First-principles data

AuH (space group P6₃mc) by PBEsol -> lowest zone-centre optic mode frequency (negative when imaginary) 18.74 cm^-1
Zr₂PdNi₃Al₂ (space group P3m1) by PET-OMat-S (machine-learned potential) -> lowest zone-centre optic mode frequency (negative when imaginary) 103.2 cm^-1
Pb₃Sn₂HgTe₆ (space group C2/m) by HSE06 -> lowest zone-centre optic mode frequency (negative when imaginary) -29.90 cm^-1
Ni₃Sn₂Sb (space group P4/mmm) by PET-OMat-S (machine-learned potential) -> lowest zone-centre optic mode frequency (negative when imaginary) -48.17 cm^-1
Co₄PtFe (space group Pmm2) by EAM (force field) -> lowest zone-centre optic mode frequency (negative when imaginary) 58.88 cm^-1
Nb₂Co₄Pt₃ (space group P-3m1) by r2SCAN (remark: doubtful) -> lowest zone-centre optic mode frequency (negative when imaginary) 73.59 cm^-1
Mn₄NbPtC₂ (space group Immm) by MACE-MPA-0 (machine-learned potential) -> lowest zone-centre optic mode frequency (negative when imaginary) 39.88 cm^-1
InBN₂ (space group P-3m1) by PET-OMat-S (machine-learned potential) -> lowest zone-centre optic mode frequency (negative when imaginary) -589.8 cm^-1
Sc6AsP4Bi (space group C2/m) by MACE-MPA-0 (machine-learned potential) -> lowest zone-centre optic mode frequency (negative when imaginary) 90.28 cm^-1
Rh₂AuGe (space group Fm-3m) by SevenNet-0 (machine-learned potential) -> lowest zone-centre optic mode frequency (negative when imaginary) 74.33 cm^-1
YSb₂O₄Cl (space group P4/mmm) by r2SCAN -> lowest zone-centre optic mode frequency (negative when imaginary) 72.00 cm^-1
Y₂Zn₂In (space group P4/mbm) by PBEsol -> lowest zone-centre optic mode frequency (negative when imaginary) 66.34 cm^-1
TaTi₃SiC₂ (space group Cmcm) by PET-MAD-S 1.6 (machine-learned potential) -> lowest zone-centre optic mode frequency (negative when imaginary) 105.7 cm^-1
Ga₄BN₂As₃ (space group R3m) by PET-OMAD-S (machine-learned potential) -> lowest zone-centre optic mode frequency (negative when imaginary) -290.8 cm^-1
Mn₂Co₃Ge (space group P-3m1) by MACE-MPA-0 (machine-learned potential) -> lowest zone-centre optic mode frequency (negative when imaginary) 136.3 cm^-1
TaNbW₂Co₈ (space group P3m1) by PBEsol -> lowest zone-centre optic mode frequency (negative when imaginary) 49.64 cm^-1
C10H12P2 (space group P-1) by PET-OMat-S+D3(BJ) (machine-learned potential) (remark: doubtful: it relaxed to a cell whose proportions differ from the given one's by over 8%) -> lowest zone-centre optic mode frequency (negative when imaginary) 47.26 cm^-1
MgAg2MoSe4 (space group I-4) by PBEsol (remark: not the ground state) -> lowest zone-centre optic mode frequency (negative when imaginary) 19.77 cm^-1
Cd₅HgSe₃Te₃ (space group P3m1) by Stillinger-Weber (force field) -> lowest zone-centre optic mode frequency (negative when imaginary) 25.91 cm^-1
MgHg₄Zn₂Te₇ (space group Imm2) by MACE-MPA-0 (machine-learned potential) -> lowest zone-centre optic mode frequency (negative when imaginary) 19.47 cm^-1
K₃SeO₄F (space group P-43m) by PET-OMat-S (machine-learned potential) -> lowest zone-centre optic mode frequency (negative when imaginary) 73.51 cm^-1
Co₅AlCu (space group I4mm) by SevenNet-0 (machine-learned potential) -> lowest zone-centre optic mode frequency (negative when imaginary) 73.00 cm^-1
Al₄N₃P (space group Cm) by MACE-MPA-0 (machine-learned potential) -> lowest zone-centre optic mode frequency (negative when imaginary) 153.8 cm^-1
AlBN₂ (space group P3m1), +1.5% biaxial strain in the (0001) plane, other dimensions held by PBEsol -> lowest zone-centre optic mode frequency (negative when imaginary) 301.5 cm^-1, ε_∞ (isotropic average) 4.963, long-wavelength refractive index n_∞ averaged over polarisation directions 2.228, birefringence (n_e − n_o) -0.022